- BaMnCl6 (space group C2/c, No. 15): r2SCAN+U+rVV10 number of electrons in occupied 5p states per Ba atom 6.0, normalized first moment of the occupied Ba 5p projected density of states about the VBM -10.69 eV, number of electrons in occupied 3d states per Mn atom 5.0, normalized first moment of the occupied Mn 3d projected density of states about the VBM -3.80 eV, number of electrons in occupied 3p states per Cl atom 5.5, normalized first moment of the occupied Cl 3p projected density of states about the VBM -1.61 eV
- SrCdP2O7 (space group P21/c, No. 14): DFT (r2SCAN) number of electrons in occupied 4d states per Cd atom 9.9, normalized first moment of the occupied Cd 4d projected density of states about the VBM -6.03 eV, number of electrons in occupied 3p states per P atom 1.1, normalized first moment of the occupied P 3p projected density of states about the VBM -5.04 eV, number of electrons in occupied 2p states per O atom 5.1, normalized first moment of the occupied O 2p projected density of states about the VBM -2.66 eV
- ThIBr3 (space group C2/m, No. 12): r2SCAN+rVV10 electron band mass 3.30 m_0
- ScHfAl (space group P63/mmc, No. 194): DFT (r2SCAN) plasma frequency 2.51 eV, Fermi-surface rms average of vF 2.31 ×10⁵ m/s, figure of merit ρ0λ 19.5 ×10⁻¹⁶ Ω m², plasma frequency along the direction where it is lowest 2.30 eV, largest principal plasma frequency 2.88 eV, best-axis ρλ 15.3 ×10⁻¹⁶ Ω m²